## Na3Fe2S4 (space group Pnma)
DFT (r2SCAN) results
highest mode slope: 8.3 cm-1/GPa
highest mode Gruneisen parameter: 0.58
least Gruneisen parameter of modes from 50 cm-1: -0.2
bulk modulus: 27 GPa

## Al<sub>2</sub>Mg<sub>2</sub>Te<sub>2</sub>Se<sub>3</sub> (space group P-3m1)
r2SCAN+rVV10 results
vibrational free energy (50 K): 32 meV/atom
vibrational free energy (100 K): 28 meV/atom
vibrational free energy (200 K): 7 meV/atom
vibrational free energy (298 K): -24 meV/atom
vibrational free energy (600 K): -161 meV/atom
vibrational free energy (1000 K): -402 meV/atom

## TaCu<sub>2</sub>KSe<sub>4</sub> (space group Ama2)
hybrid DFT (HSE06) results
electronic permittivity: 5.21
refractive index: 2.28
birefringence: 0.169
reflectance below the gap: 0.153
electronic polarisability: 28.2 Å³ per formula unit

## TeSe<sub>2</sub> (space group C2)
r2SCAN+rVV10 results
rms displacement along one axis at 298 K (Te): 0.133 Å
rms displacement along one axis at 298 K (Se): 0.141 Å

## Al2CS (space group P-4m2)
DFT (r2SCAN) results
electronic permittivity: 6.27
ionic permittivity: 3.66
refractive index: 2.50
birefringence: 0.052
reflectance below the gap: 0.184
electronic polarisability: 9.25 Å³ per formula unit

## ZnAg<sub>2</sub>SiO<sub>4</sub> (space group Pc), XPS Ag 3d signal, reference: silver, in space group 225
DFT (r2SCAN) results
binding energy from the valence band top: 366.74 eV
binding energy shift: -1.56 eV
initial state part of the shift: -3.23 eV
screening part of the shift: 1.67 eV

## IrY<sub>6</sub>O<sub>12</sub> (space group R-3)
PBEsol+U results
electronic permittivity: 6.20
ionic permittivity: 13.9
refractive index: 2.49
birefringence: 0.019
reflectance below the gap: 0.182
electronic polarisability: 38.1 Å³ per formula unit

## ZnBa<sub>2</sub>Sb<sub>2</sub> (space group Cmc2<sub>1</sub>), 300 K
r2SCAN+rVV10 results
frequency below which heat is carried (50%): 30 cm-1
frequency below which heat is carried (90%): 85 cm-1